DFT results

1. PtCo, (001) thin film, thickness ~7 Å, Rh replacing the outermost Pt atoms: optPBE-vdW (remark: doubtful) magnetization M 1.33 Bohr magnetons per atom
2. PdAl2 (space group Fm-3m): DFT-LDA density of states within about 0.2 eV of the Fermi energy 0.385 states/eV per atom, average electron speed at the Fermi level 10.62 10⁵ m/s
3. Sr₂Ba₄O₅N (space group P1), intermediate pair configuration: PET-OMat-S (machine-learned potential) (remark: doubtful: the cell, or its vacuum, may be too small for this result) defect–defect interaction energy (negative if attractive) 0.018 eV
4. RuTaSi (space group P2₁/m): MACE-MPA-0 (machine-learned potential) formation energy from the elements -0.65 eV per atom
5. (0 1 0) orthorhombic KCNS surface, 13.1 Å thick layer: DFT-LDA electron affinity (EA) 2.18 eV
6. Cu₄SrBa₃O₆ (space group P1): r2SCAN meta-GGA formation energy referenced to the C2/m phases of Ba₂Cu₂O₃ and Sr₂Cu₂O₃ 3.509 meV atom⁻¹
7. TiAl2 (space group I41/amd), Mn substituting for Al (next to 6 Al and 6 Ti), 6.25% Mn: DFT (PBEsol) unit cell dimension a 3.914 angstrom, lattice constant c 24.09 angstrom, avg. dopant–NN distance (12 neighbors) 2.759 angstrom, volume change per atom -1.105 %
8. TiZrSe₄ (space group P2/m), Ta atom occupying a Ti lattice site (Ta_Ti), 1-in-4 replacement: HSE12s density of states within about 0.4 eV of the Fermi energy 0.234 states/eV per atom
9. (0 1 0) VMoW₂O₈ surface (space group Cmm2), 3.4 Å thick layer: DFT (PBEsol) magnetization M 0.06 Bohr magnetons per atom
10. Pb₂AgClBr₄ (space group C2/m), In atom occupying a Pb lattice site (In_Pb), 1-in-6 replacement: r2SCAN meta-GGA unit cell dimension a 13.14 angstrom, lattice parameter b 4.195 angstrom, lattice constant c 8.980 angstrom, avg. dopant–NN distance (8 neighbors) 3.214 angstrom, volume change per atom 0.602 %
11. (0 1 0) AlSc₅N₆ surface (space group Cmmm), 13.2 Å thick layer: DFT (PBEsol) surface energy per unit area 1.21 J/m^2
12. Ga₇BAs₄Sb₄ (space group Amm2), S atom occupying an As lattice site (S_As) (site 1 of 3), 1-in-8 replacement: DFT-LDA (remark: doubtful: it includes the strain energy of another functional's geometry) substitution energy -0.02 eV
13. Ni₂MnRhSe₈ (space group C2/m): r²SCAN+rVV10 (remark: not the ground state) V/N 19.1 Å³/atom
14. LaScAgGa (space group F-43m), (110) surface, 12.6 Å film: r2SCAN meta-GGA density of states within about 0.2 eV of the Fermi energy 0.777 states/eV per atom
15. Re₂SSe₃ (space group P-1), nanosheet, number of layers: 3: HSE06+D3 theoretical E_g (direct) 1.876 eV
16. CsKNaP (space group P-3m1), (10-10) surface, 4.5 Å film: r2SCAN meta-GGA theoretical VBM–CBM gap 0.21 eV